[r2SCAN] AuIrS2 in P63/mmc, no. 194: hole mass (in the ab plane) = 1.2 m_e, hole mass (along c) = 0.39 m_e